- CdHg2Zn2S5 (Imm2), ε_biax = +0.75% in the (010) plane: mBJ hole mass (harmonic mean over directions) 0.536 m_e
- NiWO4 (P2/c), spins alternating (100) planes: DFT-r2SCAN net magnetic moment 0.00 μB/atom